## diamond cubic elemental silicon, interstitial Cr adjacent to Ga on a lattice site, net spin 4 μB at charge +1 and 5 μB at charge 0
HISS results
remark: the carrier changes its orbital on the way; such barriers missed their lab check, and real ones can be far lower
Marcus barrier for valence-band hole capture by the 0 charge state: 0.32 eV

## ordered Hf0.5Zr0.5O2 [Pc], La substitutional on Zr, net spin 3 μB at charge +2 and 2 μB at charge +1
HISS results
remark: the same atoms are lower as another defect; the spin is unsure; the carrier changes its orbital on the way; the host also self-traps holes; such barriers missed their lab check, and real ones can be far lower
Marcus barrier for valence-band hole capture by the +1 charge state: 0.04 eV

## beta-Ga2O3 [C2/m], interstitial O, net spin 0 μB at charge 0 and 1 μB at charge -1, in a metastable form at charge 0
DFT (r2SCAN) results
remark: one charge is never the lowest (negative U); one vibration describes it poorly; the host also self-traps holes; from an extrapolated curve; such barriers missed their lab check, and real ones can be far lower
Marcus barrier for valence-band hole capture by the -1 charge state: 0.02 eV

## cubic diamond (carbon), Be–vacancy pair, net spin 2 μB at charge -2 and 1 μB at charge -3
HISS results
remark: an unsure charge correction; such barriers missed their lab check, and real ones can be far lower
E_b (Marcus), electron capture, q = -2: 0.21 eV

## zinc blende gallium monoarsenide [F-43m], Bi substitutional on Ga, net spin 0 μB at charge +2 and 1 μB at charge +1
HISS results
remark: such barriers missed their lab check, and real ones can be far lower
E_b (Marcus), electron capture, q = +2: 1.94 eV
ΔE_b for hole capture, q = +1 (classical, from potential energy curves along the configuration coordinate): 0.26 eV
Marcus barrier for valence-band hole capture by the +1 charge state: 0.21 eV

## alpha-quartz silicon(IV) oxide, native O interstitial adjacent to a Zr substitutional on Si, net spin 1 μB at charge +1 and 0 μB at charge 0
HISS results
remark: it has rearranged away from the named sites; one vibration describes it poorly; such barriers missed their lab check, and real ones can be far lower
E_b (Marcus), electron capture, q = +1: 1.62 eV
ΔE_b for hole capture, q = 0 (classical, from potential energy curves along the configuration coordinate): 0.01 eV
Marcus barrier for valence-band hole capture by the 0 charge state: 0.01 eV

## 4H-carborundum, missing C atom adjacent to a Ge substitutional on Si, on the hexagonal site of Si and the quasi-cubic site of C, net spin 0 μB at charge 0 and 1 μB at charge -1, in a metastable form at charge -1
HISS results
remark: such barriers missed their lab check, and real ones can be far lower
E_b (Marcus), electron capture, q = 0: 0.00 eV

## alpha-germanium, Sn on a lattice site adjacent to N on a lattice site, net spin 1 μB at charge 0 and 0 μB at charge -1
HISS results
remark: one vibration describes it poorly; such barriers missed their lab check, and real ones can be far lower
Marcus barrier for valence-band hole capture by the -1 charge state: 0.01 eV

## zincite (zinc monoxide), Ni substitutional on Zn, net spin 3 μB at charge +1 and 2 μB at charge 0
HISS results
remark: such barriers missed their lab check, and real ones can be far lower
E_b (Marcus), electron capture, q = +1: 0.39 eV
ΔE_b for hole capture, q = 0 (classical, from potential energy curves along the configuration coordinate): 0.00 eV
Marcus barrier for valence-band hole capture by the 0 charge state: 0.00 eV

## cubic indium sesquioxide, Zn substitutional on In, on the In site with 6 O neighbours at a mean 2.19 Å, net spin 2 μB at charge +1 and 1 μB at charge 0
DFT (r2SCAN) results
remark: the same atoms are lower as another defect; the host also self-traps holes; from an extrapolated curve; such barriers missed their lab check, and real ones can be far lower
Marcus barrier for valence-band hole capture by the 0 charge state: 0.08 eV

## c-boron monoarsenide, Sc substitutional on B, net spin 1 μB at charge +1 and 0 μB at charge 0
hybrid DFT (HSE06) results
remark: it has rearranged away from the named sites; other motions may carry the capture; from an extrapolated curve; such barriers missed their lab check, and real ones can be far lower
E_b (Marcus), electron capture, q = +1: 0.90 eV

## rutile (titanium(IV) oxide), Tc substitutional on Ti, net spin 2 μB at charge +1 and 3 μB at charge 0
HISS results
remark: the carrier changes its orbital on the way; depends on the cell's size; the host also self-traps holes; such barriers missed their lab check, and real ones can be far lower
Marcus barrier for valence-band hole capture by the 0 charge state: 0.08 eV

## alpha-quartz germanium oxide [P3121], Al substitutional on Ge, net spin 2 μB at charge +1 and 1 μB at charge 0, in a metastable form at charge 0
DD-r²SCAN results
remark: the carrier changes its orbital on the way; such barriers missed their lab check, and real ones can be far lower
Marcus barrier for valence-band hole capture by the 0 charge state: 0.02 eV

## zinc blende gallium monophosphide, Rh substitutional on Ga, net spin 1 μB at charge +1 and 0 μB at charge 0
DD-r²SCAN results
remark: the spin is unsure; a lower electronic state was found; other motions may carry the capture; the carrier changes its orbital on the way; such barriers missed their lab check, and real ones can be far lower
E_b (Marcus), electron capture, q = +1: 2.15 eV

## bixbyite yttrium(III) oxide, N substitutional on O, net spin 2 μB at charge +3 and 1 μB at charge +2
DD-r²SCAN results
remark: it has rearranged away from the named sites; one charge is never the lowest (negative U); such barriers missed their lab check, and real ones can be far lower
E_b (Marcus), electron capture, q = +3: 2.25 eV

## monoclinic zirconium oxide [P21/c], C substitutional on O, on the O site with 4 Zr neighbours at a mean 2.21 Å, net spin 1 μB at charge -1 and 0 μB at charge -2
DFT (r2SCAN) results
remark: one charge is never the lowest (negative U); the host also self-traps holes; such barriers missed their lab check, and real ones can be far lower
Marcus barrier for valence-band hole capture by the -2 charge state: 0.45 eV

## hexagonal lanthanum(III) oxide, Sb substitutional on La, net spin 0 μB at charge 0 and 1 μB at charge -1
DFT (r2SCAN) results
remark: one charge is never the lowest (negative U); the host also self-traps holes; from an extrapolated curve; such barriers missed their lab check, and real ones can be far lower
Marcus barrier for valence-band hole capture by the -1 charge state: 0.67 eV

## tetragonal SrTiO3 [I4/mcm], Co on Ti's site, net spin 1 μB at charge 0 and 2 μB at charge -1, in a metastable form at charge -1
DD-r²SCAN results
remark: the spin is unsure; a lower electronic state was found; depends on the cell's size; may include a distortion of the host itself; such barriers missed their lab check, and real ones can be far lower
E_b (Marcus), electron capture, q = 0: 0.35 eV
ΔE_b for hole capture, q = -1 (classical, from potential energy curves along the configuration coordinate): 0.02 eV
Marcus barrier for valence-band hole capture by the -1 charge state: 0.01 eV

## wurtzite gallium mononitride, Mg substitutional on Ga adjacent to a Li substitutional on Ga, net spin 2 μB at charge +1 and 1 μB at charge 0
DFT (r2SCAN) results
remark: the same atoms are lower as another defect; the spin is unsure; from an extrapolated curve; such barriers missed their lab check, and real ones can be far lower
E_b (Marcus), electron capture, q = +1: 0.75 eV
ΔE_b for hole capture, q = 0 (classical, from potential energy curves along the configuration coordinate): 0.18 eV
Marcus barrier for valence-band hole capture by the 0 charge state: 0.18 eV

## ferroelectric orthorhombic hafnium dioxide, native O interstitial, net spin 0 μB at charge +2 and 1 μB at charge +1, in a metastable form at charge +1
DFT (r2SCAN) results
remark: a lower electronic state was found; one charge is never the lowest (negative U); the carrier changes its orbital on the way; such barriers missed their lab check, and real ones can be far lower
E_b (Marcus), electron capture, q = +2: 0.27 eV
ΔE_b for hole capture, q = +1 (classical, from potential energy curves along the configuration coordinate): 0.12 eV
Marcus barrier for valence-band hole capture by the +1 charge state: 0.17 eV

## sinoite (disilicon dinitride oxide), Cu substitutional on Si, net spin 4 μB at charge +1 and 3 μB at charge 0
HISS results
remark: such barriers missed their lab check, and real ones can be far lower
Marcus barrier for valence-band hole capture by the 0 charge state: 0.00 eV

## θ-aluminium oxide, missing Al atom, on the Al site with 4 O neighbours at a mean 1.77 Å, net spin 3 μB at charge 0 and 2 μB at charge -1
DD-r²SCAN results
remark: the spin is unsure; such barriers missed their lab check, and real ones can be far lower
Marcus barrier for valence-band hole capture by the -1 charge state: 0.06 eV

## indium gallium zinc oxide [P2/m], missing In atom adjacent to an Al substitutional on Zn, with its cations ordered, on the In site with 6 O neighbours at a mean 2.19 Å, net spin 1 μB at charge -1 and 0 μB at charge -2
DFT (r2SCAN) results
remark: from an extrapolated curve; such barriers missed their lab check, and real ones can be far lower
E_b (Marcus), electron capture, q = -1: 0.34 eV
ΔE_b for hole capture, q = -2 (classical, from potential energy curves along the configuration coordinate): 0.00 eV
Marcus barrier for valence-band hole capture by the -2 charge state: 0.00 eV

## zinc blende indium monophosphide, In on the P site, net spin 0 μB at charge +4 and 1 μB at charge +3
DD-r²SCAN results
remark: one charge is never the lowest (negative U); the carrier changes its orbital on the way; one vibration describes it poorly; such barriers missed their lab check, and real ones can be far lower
E_b (Marcus), electron capture, q = +4: 0.19 eV
ΔE_b for hole capture, q = +3 (classical, from potential energy curves along the configuration coordinate): 0.04 eV
Marcus barrier for valence-band hole capture by the +3 charge state: 0.03 eV

## zinc blende cadmium(II) telluride [F-43m], Mo substitutional on Cd, net spin 2 μB at charge +2 and 3 μB at charge +1
DFT (r2SCAN) results
remark: such barriers missed their lab check, and real ones can be far lower
E_b (Marcus), electron capture, q = +2: 0.20 eV
Marcus barrier for valence-band hole capture by the +1 charge state: 0.00 eV

## wurtzite aluminium nitride [P63mc], Mg substitutional on Al, net spin 1 μB at charge 0 and 0 μB at charge -1
DD-r²SCAN results
remark: such barriers missed their lab check, and real ones can be far lower
Marcus barrier for valence-band hole capture by the -1 charge state: 0.03 eV

## beta-trisilicon tetranitride [P63/m], interstitial O adjacent to an O substitutional on N, on the N site with 3 Si neighbours at a mean 1.73 Å, net spin 1 μB at charge 0 and 0 μB at charge -1
HISS results
remark: from an extrapolated curve; such barriers missed their lab check, and real ones can be far lower
E_b (Marcus), electron capture, q = 0: 1.66 eV
ΔE_b for hole capture, q = -1 (classical, from potential energy curves along the configuration coordinate): 0.00 eV
Marcus barrier for valence-band hole capture by the -1 charge state: 0.00 eV

## cuprite dicopper oxide, Cl substitutional on O, net spin 0 μB at charge +1 and 1 μB at charge 0
HISS results
remark: it has rearranged away from the named sites; one charge is never the lowest (negative U); one vibration describes it poorly; from an extrapolated curve; such barriers missed their lab check, and real ones can be far lower
E_b (Marcus), electron capture, q = +1: 0.05 eV
Marcus barrier for valence-band hole capture by the 0 charge state: 0.30 eV

## cubic zinc telluride, missing Te atom, net spin 1 μB at charge +1 and 0 μB at charge 0
DFT (r2SCAN) results
remark: one charge is never the lowest (negative U); one vibration describes it poorly; from an extrapolated curve; such barriers missed their lab check, and real ones can be far lower
E_b (Marcus), electron capture, q = +1: 0.07 eV
ΔE_b for hole capture, q = 0 (classical, from potential energy curves along the configuration coordinate): 0.14 eV
Marcus barrier for valence-band hole capture by the 0 charge state: 0.12 eV

## h-BN [P63/mmc], C on N's site, net spin 1 μB at charge 0 and 0 μB at charge -1
DFT (r2SCAN) results
remark: such barriers missed their lab check, and real ones can be far lower
Marcus barrier for valence-band hole capture by the -1 charge state: 1.53 eV